Simulation summary

Task: estimate the r²SCAN+rVV10 result for the etch step (*N)2(*NH)Si(OH) + H2O(g) + NH3(g) → (*N)(*NH)Si(OH)2 + *NH + NH3(g) (H2O breaking the Si-N back bond (to *N), with NH3 as the proton's relay) on (0001) surface of β-Si₃N₄ terminated by NH₂ (6.0 nm⁻²) and NH (6.0 nm⁻²) (simulation cell of 1.50 nm²).
Answer: length of the newly formed Si–O bond in the product 1.68 Å and length of the newly formed N–H bond in the product 1.01 Å

Q: What does r²SCAN+rVV10 give for the reaction O-H* + Si3H8 → O-SiH2(SiH3)* + SiH4 (first ligand exchange) on hydroxylated α-Al₂O₃(0001), with 15.3 bridging OH per nm² (in-plane supercell area of 1.37 nm²)?
A: The length of the newly formed Si–O bond in the product is 1.71 Å.